Computed values

HISS gives a Ge dangling bond (backed by three O) with Al in place of the Ge near the interface of GeO2 on Ge(001) (3.6 Å into the amorphous GeO2 from interface 2) (remark: one site in one model; a nearby site is lower; a lower state of another sort isn't counted; includes a wider rearrangement of the stack; a hybrid's energy for a metal is a doubtful reference; not checked against measurements) a passivation reaction energy (negative if exothermic) exchanging atoms with fcc Al and Ge (Fermi level at mid-gap of Ge) of -4.58 eV.